* Mo3Rh5 in Amm2, neutral vacant molybdenum site (Va_Mo) (site 2 of 3), 32-atom supercell, Mo-rich conditions: DFT-PBEsol formation energy 2.3 eV
* Nb3VS6 in P6_322: DFT-PBEsol density of states within about 0.4 eV of the Fermi level 0.173 states/eV per atom, spin polarisation near the Fermi level 56.23 %, largest spin moment on one atom 1.663 μB
* Rh3Cu7(110) in C2/m, film thickness 14.1 Å: r2SCAN+SOC (remark: doubtful: it includes the strain energy of another functional's geometry) surface energy 2.0 J/m²
* Pt3Ni4Ge4 in P3m1, iron on the platinum site (Fe_Pt) (14-fold site), site fraction 1/9: DFT-r2SCAN density of states within about 0.4 eV of the Fermi level 0.448 states/eV per atom, spin polarisation near the Fermi level 0.20 %, largest spin moment on one atom 2.551 μB
* CsRbCa2Bi2 in P4mm, neutral vacant calcium site (Va_Ca), periodic cell with 24 atoms: DFT-r2SCAN theoretical widest gap near the Fermi level 0.770 eV, theoretical gap between filled and empty levels 0.000 eV
* Mn3Pt2Ni5 in Pmmm: DFT-PBEsol theoretical band gap 0.0 eV
* La2PbSnO6 in R3, neutral vacant lead site (Va_Pb), pure-element reservoirs, 40-atom supercell: DFT-r2SCAN formation energy 2.5 eV
* Ba2AuSi in R3m, (11-20) surface, 8.9 Å film: DFT-r2SCAN surface energy 0.5 J/m²
* HgAsP in P3m1, bismuth on the phosphorus site (Bi_P), site fraction 1/9: r2SCAN+rVV10 theoretical gap between filled and empty levels 0.000 eV
* Pt2AuZn7 in P3m1, cobalt on the platinum site (Co_Pt) (8-fold site), site fraction 1/6: DFT-HSE06 (remark: doubtful) substitution energy 3.3 eV
* FrNaH2 in P4/nmm, (100) surface, 13.5 Å film: r2SCAN+SOC surface energy 0.2 J/m²
* PrRu2P2(100) in I4/mmm, film thickness 6.0 Å: DFT-PBEsol surface energy 2.0 J/m²
* Ba8AgAs5 in I-4, Ge substituting for As (site 1 of 2), 20% Ge: r2SCAN+D3(BJ) (remark: doubtful: differences from other cells or methods may come from unequal k-meshes, smearings or other settings) largest spin moment on one atom 0.272 μB
* CoTi2Ge2(100) in P4/mbm, film thickness 9.1 Å: r2SCAN+rVV10 density of states within about 0.2 eV of the Fermi level 0.508 states/eV per atom
* Ti2Mo2Rh(110) in I4/mmm, film thickness 8.8 Å: vdW-DF (remark: doubtful: it includes the strain energy of another functional's geometry) surface energy 2.3 J/m²
* BeZn3SeTe3(010) in Cm, film thickness 10.3 Å: PBEsol+D3(BJ) theoretical smallest direct gap 1.859 eV
* Zr3CoAl3Sn2 in P31m, neutral cobalt-on-tin antisite defect (Co_Sn), pure-element reservoirs, 27-atom supercell: DFT-r2SCAN formation energy 0.4 eV
* Ta2RuNiSi2(11-20) in R3m, film thickness 4.1 Å: SCAN+rVV10 (remark: doubtful: it includes the strain energy of another functional's geometry) surface energy 2.7 J/m²
* HgGa2Se3Te in P1, silver on the mercury site (Ag_Hg), site fraction 1/5: DFT-HSE06 (remark: doubtful: it includes the strain energy of another functional's geometry) substitution energy 1.0 eV
* Fr2ScInCl6(110) in Fm-3m, film thickness 15.4 Å: DFT-HSE06 theoretical band gap 4.0 eV
* Mg2LaZn4(100) in I4/mmm, film thickness 3.5 Å: DFT-HSE06 (remark: doubtful: it includes the strain energy of another functional's geometry) surface energy 1.0 J/m²
* Au3Sn4, (100) thin film, ≈8-Å-thick layer with the outermost Sn substituted by Bi, indices in the ordered crystal's lattice basis: DFT-PBEsol work function 4.2 eV
* La4Ni3O8 in Fmmm, Ir substituting for Ni (site 1 of 2), 1 in 6: DFT-r2SCAN (remark: doubtful: the cells may be in different spin or electronic states, so their differences needn't come from the stated change) change in volume per atom 1.865 %
* Li2MgTiO4 in I-4m2: SOGGA (remark: doubtful: it includes the strain energy of another functional's geometry) formation energy -2.7 eV per atom
* Mg2CuAs2O8 in P-1, (001) surface, 18.6 Å film: DFT-r2SCAN largest spin moment on one atom 0.700 μB
* ZrAg4(110) in I4/m, film thickness 18.5 Å: DFT (LDA) density of states within about 0.2 eV of the Fermi level 0.387 states/eV per atom
* CaCu2Ge(10-10) in P6_3/mmc, film thickness 7.1 Å: DFT-r2SCAN mean distance to the nearest neighbour 2.521 Å, distance between the film's outermost nuclei 5.556 Å, shortest distance between two atoms 2.346 Å
* Cd2SnSi2O8 in C2/m, sulfur on the oxygen site (S_O) (site 2 of 4), site fraction 1/16: DFT-PBEsol theoretical widest gap near the Fermi level 0.982 eV, theoretical gap between filled and empty levels 0.982 eV
* Ta2CN in P-6m2, S substituting for C, 1 in 8: DFT-r2SCAN substitution energy -1.0 eV
* Sc4C3 in I-43d, lanthanum on the scandium site (La_Sc), site fraction 1/16: DFT-r2SCAN substitution energy 2.1 eV
* ordered InAs0.4Sb0.6 in C2/m: TM density of states within about 0.2 eV of the Fermi level 0.535 states/eV per atom
* YNbIr2Sb2 in Pmn2_1: DFT-PBEsol formation energy -0.7 eV per atom